DFT results

Fe$_3$Rh$_4$Zn (space group R$\bar{3}$m), (10$\bar{1}$1) face, terminated by Rh over Fe, Rh, Fe, Rh and Fe and, on the other side, terminated by Zn over Rh
functional: r²SCAN
mean E$_{surf}$: 2.42 J/m²
mean surface stress (f$_{xx}$ + f$_{yy}$)/2 (tension positive): 2.2 N/m